LiIr2AgO6 (lithium iridium silver oxide) (R3), neutral antisite Ag on the Li sublattice (Ag_Li), supercell size: 40 atoms, reference: pure elements
functional: r2SCAN meta-GGA
remark: doubtful: it includes the strain energy of another functional's geometry
energy of formation: 4.01 eV

Sc3Rh4Ga intermetallic (R-3m), neutral Ga vacancy (V_Ga), supercell size: 32 atoms, reference: pure elements
functional: optPBE-vdW
remark: doubtful: it includes the strain energy of another functional's geometry
energy of formation: 2.56 eV

YIrZn4 intermetallic (F-43m), neutral Zn vacancy (V_Zn), supercell size: 24 atoms, reference: pure elements
functional: rev-vdW-DF2
remark: doubtful: it includes the strain energy of another functional's geometry
energy of formation: 1.29 eV

AgCu4Al3 intermetallic (Pmma), neutral antisite Ag on the Al sublattice (Ag_Al) (site 1 of 3), supercell size: 32 atoms, reference: pure elements
functional: r2SCAN meta-GGA
energy of formation: 0.68 eV

V8Zn intermetallic (I4/mmm), neutral B in an interstitial position (B_i), Zn-rich environment, 27 atoms per supercell
functional: DFT (PBEsol)
energy of formation: 1.07 eV

Ge4SeSn4Te7 (P1), neutral antisite Se on the Te sublattice (Se_Te) (site 3 of 7), supercell size: 32 atoms, reference: pure elements
functional: PET-MAD-S 1.6 (machine-learned potential)
energy of formation: -0.16 eV

As5Ga2In5P2 (Imm2), neutral antisite As on the In sublattice (As_In) (next to 3 As and 1 P), supercell size: 28 atoms, reference: pure elements
functional: r2SCAN meta-GGA
remark: doubtful: it includes the strain energy of another functional's geometry
energy of formation: 2.08 eV

SrAu10Zn2 (P-1), neutral Zn-on-Au antisite (14-fold site), 26-atom cell, from the pure elements
functional: r2SCAN meta-GGA
energy of formation: -0.03 eV